LDA predicts that Co$_{9}$Rh$_{2}$Ir in P$\bar{6}$2m has a net spin moment of 1.3 μB/atom.
LAK gives NiPtFeMn in Pmmm ((010) plane strained biaxially by +2.4%) a net spin moment of 2.0 μB/atom.
PBE gives rock-salt CrN (remark: not the ground state) a net spin moment of 1.4 μB/atom.
HSE06 gives an atomically thin sheet of TiPO$_{3}$ a net spin moment of 0.2 μB/atom.